reaction Co(cyclo[CCHCHCHCH])(Cp)* → Co(Cp)* + cyclo[CCHCHCHCH]* on Co/Si-terminated CoSi(100) | rev-vdW-DF2 (remark: this method missed its lab check) | reaction barrier measured from the adsorbed reactant: 0.86 eV
bare W(110), reaction WOCl4 → WOCl3* + Cl* at a full inhibitor layer of butanethiol (bound by BuSH → C4H9* + S* + ½ H2; 2.7 per nm²), 1.48 nm² cell | optB88-vdW//r²SCAN+rVV10 (remark: not checked against measurements; the inhibitors move aside, over an unknown barrier) | reaction energy from the separated reactants to the adsorbed products: -2.21 eV
gaseous CoF2, name: cobalt difluoride | ωB97X-D3(BJ) | harmonic vibrational frequency of mode 1 of 4 (ascending order): 163 1/cm | harmonic vibrational frequency of mode 2 of 4 (ascending order): 164 1/cm | harmonic vibrational frequency of mode 3 of 4 (ascending order): 599 1/cm | harmonic vibrational frequency of mode 4 of 4 (ascending order): 753 1/cm
surface step CHC(O)CC(C)O* + O* → CC(O)CC(C)O* + OH* on the (321) face of molybdenum | harmonic transition-state theory on RPBE//rev-vdW-DF2 | log10 of the forward reaction rate per site in s⁻¹ at unit coverages and 200 °C: -4.3 | log10 of the forward reaction rate per site in s⁻¹ at unit coverages and 300 °C: -1.2 | log10 of the forward reaction rate per site in s⁻¹ at unit coverages and 400 °C: 1.0 | log10(k_rev/s⁻¹) at 300 °C, per site at unit coverages: 4.3
perovskite SrTiO3 with 1 Sr replaced by Ba in a supercell of 4 formula units, (001) film at -1% biaxial strain, space group Cmm2, pseudocubic axes a ≤ b, single domain at 0 K and fixed strain | DFT (LDA) (remark: the same calculation in r2SCAN+rVV10 missed its lab check; for one orientation of the dopants; seems to include a switch that may be irreversible; the cell is polar, so this may be a frozen ferroelectric's response; r2SCAN+rVV10 missed a lab check of how strain shifts anatase's soft mode; omits the quantum motion that keeps real SrTiO3 non-polar) | change in out-of-plane polarization from 0 to 1 MV/cm, for the softer sign of the field: 47.14 μC/cm² | electrostatic energy density stored at 1 MV/cm in the dielectrically softer direction along the film normal: 3.54 J/cm³
the gas-phase dissociative electron attachment e⁻ + MoCp2(NH2)2 → MoCp(NH2)2⁻ + Cp | ωB97M-V//ωB97X-D3(BJ) (remark: not checked against measurements; a ground state's spin is unsure) | thermodynamic threshold energy at 0 K: 1.84 eV
hexagonal close-packed Ru, substitutional niobium dopant | DFT (r2SCAN) (remark: the same calculation in PBEsol missed its lab check) | relaxation volume: 4.0 Å3 | slope of the defect formation energy versus biaxial strain in the (001) plane (tensile positive): -104 meV/% | strain derivative of the defect formation energy under uniaxial tension along [100]: -38 meV/%
Ni2Si (Pnma), O atoms randomly occupying interstitial sites, mean over directions with stationary atoms, 3.1 defects for every 100 sites of the host lattice | r²SCAN + Kubo-Greenwood on PBEsol geometries (remark: not checked against measurements) | ρ_res: 74.3 μΩ·cm | residual electrical resistivity normalized by defect concentration: 24 μΩ cm per % of sites
PtSi (Pnma), free-standing (010) nanofilm (thickness 0.18 nm), 1-atomic-layer slab, [001] transport direction, 300 K | RPBE on rescaled r²SCAN geometries (remark: not checked against measurements; as cut, the layer is separate chains rather than a bonded sheet; partly reconstructed from the ideal cut; gapped, so only thermal carriers conduct and the value is very unsure) | ballistic conductance per unit width: 0.188 G₀/nm | conductance per unit cross-section in the ballistic limit: 0.0799 ×10¹⁵ S/m² | (G_bal/A)/(G_bal/A)_bulk: 0.208 | conductivity relative to bulk at the same constant relaxation time: 0.0583
c-Si, aluminum-vacancy complex, total spin moment of 2 μB in the -1 charge state and 1 μB in the -2 charge state | DFT (r2SCAN) (remark: the spin is unsure; it has rearranged away from the named sites; such values missed their lab check) | luminescence band width at 0 K for capture of a hole by the defect with charge -2: 0.07 eV
InGaZnO4 (amorphous), O atom (neighbours Ga at 1.82 Å (which has 3 O), Ga at 1.85 Å (4 O), Zn at 1.97 Å (4 O); 2.85 Å from the defect) at an O vacancy (charge +1; the missing O was bonded to 1 In, 1 Ga and 1 Zn; nearest metals Ga at 1.7 Å, Zn at 2.1 Å, In at 2.4 Å, Zn at 3.0 Å and Ga at 3.5 Å) | HSE06 on r²SCAN geometries (remark: a learned potential made the glass; this form is never the stable one in HSE06) | s-projected atomic spin population (PAW sphere): 0.005 electrons | α minus β p-electron population in the atom's PAW sphere: 0.045 electrons
the gas-phase dissociation CF3CHFCHF2 → CF3CHF + CHF2, parent molecule: 1,1,1,2,3,3-hexafluoropropane | PBE0-D3(BJ)//ωB97X-D3(BJ) (remark: not checked against measurements) | BDE at 0 K: 3.68 eV
tBuCOOH adsorbed on amorphous SiO2 with 2.1 OSiMe3 and 2.1 OH per nm², coverage 0.69 per nm², reacted: C6H13O2 (with CH3 from the surface, on Si) | ωB97M-V//r²SCAN+rVV10 (remark: not checked against measurements; one small patch, and a learned potential made the glass; the surface is metastable, as it has a lower form; other products may be lower) | adsorption energy with surface reaction, referenced to the gas-phase molecule (exothermic negative): -1.31 eV
gas-phase reaction AsH2(tBu) + HF → AsH2F + isobutane | ωB97M(2)//PBE0-D3(BJ) (remark: not checked against measurements; the barrier from the reactants' complex may be much higher) | one-step enthalpic barrier at 298 K, measured from the isolated reactants: 233.1 kJ/mol
amorphous In-Ga-Zn oxide (In:Ga:Zn = 1:2:1), O atom (bonded to 2 Ga and 1 Zn; to 1 In and 2 Ga without the defect; 2.58 Å from the defect) at an O vacancy (charge +2; the missing O was bonded to 2 Ga and 1 Zn; nearest metals Zn at 2.2 Å, Ga at 2.3 Å, Ga at 2.6 Å, Zn at 3.3 Å and Zn at 3.5 Å) | DFT (r2SCAN) (remark: not checked against measurements; a learned potential made the glass; without the cell's charged background, about 0.2 eV higher per unit of positive charge; with the core hole its sign may differ) | initial-state O 1s core-level binding energy shift relative to the O average in the defect-free film: -0.46 eV | O 1s binding energy shift in the initial-state approximation, relative to the same atom without the defect: -0.43 eV
gas-phase dissociation Ru(PMe3)⁺ → Ru + PMe3⁺ | ωB97M-V//ωB97X-D3(BJ) (remark: not checked against measurements; an atom's spin-orbit lowering may be too small) | reaction energy for dissociation at 0 K: 3.76 eV